* NH<sub>4</sub>Na<sub>2</sub>I<sub>3</sub> (Cm, No. 8): r2SCAN+rVV10 E<sub>f</sub> -0.86 eV per atom
* AuIrTe<sub>4</sub> (gold iridium telluride) (P2/m, No. 10): r2SCAN+D4 E<sub>f</sub> -0.25 eV per atom
* Rb2SiO3 (Cmcm): r2SCAN+rVV10 E<sub>f</sub> -2.52 eV per atom; vs experimental value: Rb2SiO3 (phase not stated): formation enthalpy = -366.38 kcal/mol (298 K)
* Ba<sub>2</sub>La<sub>2</sub>Sb<sub>3</sub> (barium lanthanum antimonide) (I2<sub>1</sub>3, No. 199): r²SCAN E<sub>f</sub> -1.32 eV per atom
* Sc<sub>2</sub>Rh<sub>5</sub>GaB<sub>2</sub> (scandium rhodium gallium boride) (P4/mbm, No. 127): r²SCAN E<sub>f</sub> -0.96 eV per atom
* ThAlGe (P63/mmc): GGA-PBEsol E<sub>f</sub> -0.56 eV per atom
* ordered AlSb<sub>0.2</sub>As<sub>0.8</sub> (Imm2, No. 44): r2SCAN+rVV10 E<sub>f</sub> -0.52 eV per atom
* LiMgB (lithium magnesium boride) (F-43m, No. 216): GGA-PBEsol E<sub>f</sub> 0.56 eV per atom
* Pb2PoO3(TeO3) (P21): r²SCAN E<sub>f</sub> -1.16 eV per atom
* intermetallic SrAuZn (P-6m2, No. 187): GGA-PBEsol E<sub>f</sub> -0.54 eV per atom
* ordered Ga<sub>0.5</sub>Al<sub>0.5</sub>Cl<sub>2</sub> (I-42m, No. 121): r2SCAN+D4 E<sub>f</sub> -1.51 eV per atom
* RbHClF (Pmn2<sub>1</sub>, No. 31): r²SCAN E<sub>f</sub> -1.95 eV per atom